DFT results

aluminum arsenide (AlAs), diffusion of interstitial manganese, path: the lowest for long-range travel, charge +2
functional: PBEsol
remark: not checked against measurements
lowest principal value of the migration dipole tensor, P_saddle − ⟨P_ground⟩ with the ground state averaged over its orientations (positive when it dilates the lattice): 0.9 eV
intermediate principal component of the activation elastic dipole, saddle point minus orientation-averaged ground state (positive if it expands the crystal): 2.4 eV
maximum eigenvalue of the elastic dipole difference P_saddle − ⟨Pgs⟩, with ⟨ ⟩ the average over orientations (positive = expansive): 2.4 eV